First-principles data

Calculations on Ta(CH₃O)₅(NH₂)* → Ta(CH₃O)₄(NH₂)* + CH₃O* on TaN(101̄1) (ε phase, N-term.) with RPBE//rev-vdW-DF2 (remark: this method puts whole depositions too far uphill; a bond is so stretched that an adsorbate may be little more than its pieces) yield an energy change of the surface reaction, each species adsorbed on its own of -2.01 eV. Calculations on SiI4 adsorbed on Si/Ti-terminated Ti5Si3(0001) with RPBE//rev-vdW-DF2 (remark: the same calculation in rev-vdW-DF2 missed its lab check on binding energies; the program warned about an electronic state; some starts fell apart, so it may be short-lived) yield a harmonic-oscillator adsorption free energy at 10 Pa, 200 °C of 0.44 eV, a harmonic-oscillator adsorption free energy at 10 Pa, 300 °C of 0.70 eV and a harmonic-oscillator adsorption free energy at 10 Pa, 400 °C of 0.95 eV. With r2SCAN, we obtain for Cr diffusing by the vacancy mechanism in RuAl [Pm3̄m, no. 221] (substitutional on the Ru site, paired with a Ru vacancy, chemical potentials limited by the elemental phases or spontaneous vacancy formation, competing compounds neglected) (remark: this method missed its lab check; an upper bound; diffusion in real samples may be far faster) a diffusion activation energy at the equilibrium vacancy concentration under Ru-rich conditions of 3.88 eV and a diffusion activation energy at the equilibrium vacancy concentration under Al-rich conditions of 2.46 eV. With HSE06, we obtain for the N–H complex (N_C–Hᵢ) in 4H-SiC (most favourable atomic arrangement for each defect charge) (remark: not checked against measurements) a change in defect formation energy at -1.5% volumetric strain under hydrostatic deformation, charge state 0 of -6 meV, a change in defect formation energy at +1.5% volumetric strain under hydrostatic deformation, charge state 0 of 5 meV, a change in defect formation energy at -2% biaxial strain in the (001) plane for charge state 0 of -78 meV, a change in defect formation energy at +2% biaxial strain in the (001) plane for charge state 0 of 41 meV, a ΔE_form (-1% strain, uniaxial stress ∥ [100], q = 0, most stable orientation) of -34 meV and a ΔE_form (+1% strain, uniaxial stress ∥ [100], q = 0, most stable orientation) of 0 meV. With rev-vdW-DF2, we obtain for solid Ga(C8H7F3NO2)3 (C8H7F3NO2 has SMILES Cc1nc(C=C([O-])C(F)(F)F)oc1C) (molecular crystal, space group Pbca, 8 formula units per primitive cell, hypothetical packing copied from the Al analogue) a Ga-O bond length (avg.) of 1.988 angstrom, a Ga-N bond length (avg.) of 2.069 angstrom, a min. intermol. C-H dist. of 2.67 angstrom, a min. intermol. F-H dist. of 2.36 angstrom and a min. intermol. F-C dist. of 2.98 angstrom. With HISS, we obtain for oxygen-vacancy–sulfur complex near the interface of an amorphous La₂O₃ film on amorphous SiO₂ (depth in a-La₂O₃ = 1.8 Å, relative to interface 1) (remark: one site in one model; a metastable level in HSE06; the glass itself may hold the carrier; includes a wider rearrangement of the stack; its depth differs with its charge; a broken-symmetry spin state; the same calculation in HSE06 missed its lab check) a thermodynamic transition level ε(-1/-2) relative to the valence band maximum of amorphous La₂O₃ of 5.20 eV. With HSE06 (partly with r2SCAN force constants) + T-matrix and Boltzmann transport, we obtain for Zn on Si's site in beta-Si3N4 [P63/m] (neutral, 2 unpaired electrons, 1e20 defects/cm³, averaged over directions) (remark: the same calculation in r2SCAN missed its lab check; leaves out scattering by the defect's spin or reorientation; may not be converged in the phonon mesh; this method makes the pure crystal's conductivity far too high; the force constants are rough) an increase in thermal resistivity at room temperature of 10 m K/kW. Calculations on cation-deficient rocksalt Zn₀.₆₇Mg₀.₃₃O with 4.17% In and 2.08% compensating vacancies on the cation sublattice (relaxed lattice parameters and positions (zero stress), one Zn₂₉Mg₁₆In₂O₄₈ SQS, no configurational averaging) with HSE06 on r2SCAN+rVV10 geometries (remark: not checked against measurements) yield a valence band edge relative to the wurtzite VBM, with levels aligned at the anions of 0.07 eV and a CBM relative to wurtzite CBM (aligned at the anions) of 0.60 eV. With RPBE, we obtain for a single Zn adatom at an A step (with a square microfacet) of Re(0001) a step-foot site energy referenced to the terrace of -0.549 eV. With HISS, we obtain for an O vacancy with added N near the interface of amorphous SiO2 on amorphous InGaZnO4 (model 2) (1.2 Å into the amorphous InGaZnO4 from interface 1) (remark: one site in one model; one charge is only metastable; the glass itself may hold the carrier; the defect moves or rebonds away from this site; a nearby site is lower; a lower state of another sort isn't counted; includes a wider rearrangement of the stack; an unsure charge correction; its depth differs with its charge; the same calculation in HSE06 missed its lab check) a thermodynamic transition level ε(+4/+3) relative to the valence band maximum of amorphous InGaZnO₄ of 4.04 eV. Calculations on the B–B complex (B_C–B_C) in C [Fd3̄m, no. 227] (charge -1, spin 1/2, about D3d symmetry, nucleus: C with 4 C at 1.54 Å, 4.25 Å from the atom with the most spin, mean of 6 alike) with r2SCAN on HSE06 geometries (remark: in a test radical the isotropic part was over 25% off the all-electron value) yield an isotropic HFCC for ¹³C of 1.16 MHz and a ¹³C anisotropic hyperfine parameter b (A∥ = a + 2b) of 0.46 MHz. Calculations on amorphous Co50Ti50 (melt-quenched, begun with parallel moments, atoms at rest, two spin channels in parallel) with PBEsol + Kubo-Greenwood (remark: this method missed its lab check on glasses; spin mixing could raise it; a learned potential made the glass) yield a residual electrical resistivity of 172 μΩ·cm. With r2SCAN-D4//ωB97X-D3(BJ), we obtain for the gas-phase protolysis ZrF4 + CH3CH(CH3)OH → Zr(CH3CH(CH3)O)F3 + HF (remark: the same calculation in ωB97M-V missed its lab check on transition metals' reaction enthalpies) a molar reaction enthalpy ΔrH at T = 298 K of 30.1 kJ/mol. Calculations on an O atom (neighbours Zn at 1.94 Å (which has 3 O), Zn at 2.00 Å (4 O), Zn at 2.00 Å (4 O), Zn at 2.09 Å (4 O); 2.35 Å from the defect) at an O vacancy (charge +2; the missing O was bonded to 4 Zn; nearest metals Zn at 2.0 Å, Zn at 2.4 Å, Zn at 2.4 Å, Zn at 2.5 Å and Zn at 3.2 Å) in amorphous In-Zn oxide (In:Zn = 1:5) (1 eV broadening, energy scale calibrated to ZnO's measured peak) with r2SCAN with half a core hole (remark: such values missed their lab check; a learned potential made the glass; includes a lasting rearrangement of the glass) yield an O K-edge absorption threshold (taken at a cross-section of 0.25 Mb) of 531.55 eV, a centre of gravity of the oxygen K-edge X-ray absorption spectrum over 528–548 eV of 538.68 eV, an oxygen K-edge absorption peak energy (1st of 3 peaks) of 534.9 eV, an E_peak (O K-edge XAS, 2nd of 3 peaks) of 537.7 eV and an energy of the 3rd of 3 peaks in the O K-edge XAS spectrum of 544.9 eV. Calculations on Fe on the Y site (Fe_Y) in cubic Y₂O₃ [Ia3̄, no. 206] (charge -2, spin 3/2, on the Y site with 6 O at a mean 2.28 Å, about C1 symmetry, nucleus: O with 4 Y at 2.22 to 2.29 Å, 3.72 Å from the atom with the most spin) with PBEsol on HSE06 geometries yield a ¹⁷O isotropic hyperfine coupling constant of 1.95 MHz, an axial component of the ¹⁷O hyperfine tensor, (A∥ − A_iso)/2 of 0.32 MHz and a spin density integrated over the atom's Voronoi cell of -0.029 electrons. Calculations on interstitial Co in zinc-blende GaAs [F-43m] (charge +1, spin 1, about Td symmetry, nucleus: As with 4 Ga at 2.41 to 2.46 Å, 4.98 Å from the atom with the most spin, mean of 4 alike) with PBEsol on HSE06 geometries yield a CQ(⁷⁵As) of 28.5 MHz and a spin density integrated over the atom's Voronoi cell of 0.000 electrons. Calculations on SiF₃N(CH₃)₂* → N(CH₃)₂* + SiF₃* on the Ni/Si-terminated NiSi(010) surface (b < a < c) with r2SCAN+rVV10//rev-vdW-DF2 (remark: not checked against measurements) yield an energy change of the surface reaction, each species adsorbed on its own of -0.75 eV. Calculations on an In₂S₃ monolayer (α-In₂Se₃ prototype) (at -4% biaxial strain, in a form with sixfold metals and the middle anion off-centre, on the polar form's lattice) with r2SCAN+rVV10 (remark: not checked against measurements) yield a total energy minus that of the polar structure of -144.47 meV per 5-atom cell. Calculations on the reaction Sc(N(CH3)2)3* → Sc(CH3NCH2)(N(CH3)2)2* + H* on Sc/Si-terminated ScSi(010) (axes c < a < b) with harmonic transition-state theory on optB88-vdW//rev-vdW-DF2 (remark: the same calculation in rev-vdW-DF2 missed its lab check on barriers; the barrier may be too low, as DFT didn't follow the whole path) yield a base-10 logarithm of the forward reaction rate constant in s⁻¹ at 200 °C of 5.7, a base-10 logarithm of the forward reaction rate constant in s⁻¹ at 300 °C of 6.9, a base-10 logarithm of the forward reaction rate constant in s⁻¹ at 400 °C of 7.7, a log10 of the reverse rate constant in s⁻¹ at 300 °C, per site at unit coverages of 0.6 and a log10 of the reactive sticking coefficient at 300 °C of 0.0. Calculations on a C atom (bonded to 3 F and C; C-F 1.33 to 1.37 Å, C-C 1.53 Å) of intact adsorbed hexafluoroacetylacetone (enol) on hydroxylated (001) surface of monoclinic HfO₂ with 7.6 bridging OH groups per nm² (areal coverage of 0.95 per square nanometer) with r2SCAN ΔSCF on r2SCAN+rVV10 geometries (remark: not checked against measurements; at best metastable, as a reacted form is lower) yield a C 1s core-electron binding energy shift (ΔCEBE) relative to isolated Hhfac (C attached to 3 F and C, bonds to non-H atoms of 1.34, 1.34, 1.34 and 1.52 Å) of -1.87 eV, an initial-state part of the C 1s shift (relative to C bonded to 3 F and C in gaseous Hhfac, 1.34, 1.34, 1.34 and 1.52 Å from its heavy neighbours) of -0.70 eV and a final-state (screening) part of the C 1s shift (relative to C bonded to 3 F and C in gaseous Hhfac, 1.34, 1.34, 1.34 and 1.52 Å from its heavy neighbours) of -1.17 eV. Calculations on the gas-phase dissociative electron attachment e⁻ + Mo(CO)5(py) → Mo(CO)5⁻ + pyridine (py: pyridine) with r2SCAN-D4//ωB97X-D3(BJ) (remark: not checked against measurements) yield a 0 K thermochemical threshold energy of -0.70 eV. With optB88-vdW on rev-vdW-DF2 geometries, we obtain for an ordered monolayer of the thiol C12H26S (R-SH → RS* + ½ H2, R = dodecyl) on bare Ni(111) (4.81 molecules per nm², 1 per cell) (remark: not checked against measurements; noisy by about 0.05 eV) a substrate workfunction (WF) before SAM deposition of 5.39 eV. With PBEsol on HSE06 geometries, we obtain for the Si–Ta complex (Si_Zr–Ta_Zr) in monoclinic ZrO₂ [P2₁/c, no. 14] (charge 0, spin 1/2, about C1 symmetry, nucleus: O with 3 Zr at 2.07 to 2.17 Å, 2.8 Å from the atom with the most spin) (remark: this charge is never the stable one) a ¹⁷O isotropic hyperfine coupling constant of -24.9 MHz, an axial component of the ¹⁷O hyperfine tensor, (A∥ − A_iso)/2 of -2.41 MHz, a quadrupolar coupling constant χ of oxygen-17 of -1.00 MHz and a spin density integrated over the atom's Voronoi cell of 0.034 electrons. Calculations on w-ZnO:Ca with Ca at 50% of cation sites (stress-free, Zn₂₄Ca₂₄O₄₈ SQS supercell, one configuration, monodomain) with LDA (remark: not checked against measurements) yield a piezoelectric stress coefficient e33 of 2.49 C/m², a piezoelectric stress coefficient e31 of -0.53 C/m², a piezoelectric stress coefficient e15 of -0.21 C/m² and a piezoelectric modulus e31,f of a laterally clamped film of -2.68 C/m².